DFT results

FePt3 (space group P4/mmm) by DFT-PBEsol -> density of electronic states g(E) within roughly 0.4 eV on either side of the Fermi level 0.935 states/eV per atom, largest local magnetic moment (spin contribution) 3.190 Bohr magnetons [observed: FePt3 (Cu3Au type, Pm-3m): ordered moment = 3.3 μB (for Fe, 0 K, saturation moment)]
HfNbAlC (space group P-3m1), P-3m1 order with 17% unlike pairs by AM05 -> density of electronic states g(E) within roughly 0.4 eV on either side of the Fermi level 0.354 states/eV per atom
CoAgNi (space group P3m1), -2.25% uniaxial strain along [0001], other dimensions held by vdW-DF (remark: doubtful) -> density of electronic states g(E) within roughly 0.4 eV on either side of the Fermi level 1.188 states/eV per atom, largest local magnetic moment (spin contribution) 1.740 Bohr magnetons, strain-induced change in total energy 4.448 meV/atom, uniaxial stress σ (positive in tension) -4.733 GPa
monoclinic Li3O6SbV2 (space group C2/m, #12) by DFT-PBE (remark: doubtful) -> density of electronic states g(E) within roughly 0.4 eV on either side of the Fermi level 0.413 states/eV per atom, spin polarization near the Fermi level 100 %
Re3O4 (space group R-3m), at 9 GPa by DFT-PBE -> density of electronic states g(E) within roughly 0.4 eV on either side of the Fermi level 0.429 states/eV per atom
Nb2W2Se7Te (space group P3m1) by DFT (LDA) -> density of electronic states g(E) within roughly 0.4 eV on either side of the Fermi level 0.408 states/eV per atom
cubic Br3La3Mn (space group Pm-3m, #221), spins ferromagnetic by DFT-PBE -> density of electronic states g(E) within roughly 0.4 eV on either side of the Fermi level 0.967 states/eV per atom, spin polarization near the Fermi level -8.23 %, largest local magnetic moment (spin contribution) 2.687 Bohr magnetons
orthorhombic Hf2NbO8Zr (space group Pmm2, #25) by DFT-PBEsol (remark: doubtful) -> density of electronic states g(E) within roughly 0.4 eV on either side of the Fermi level 0.258 states/eV per atom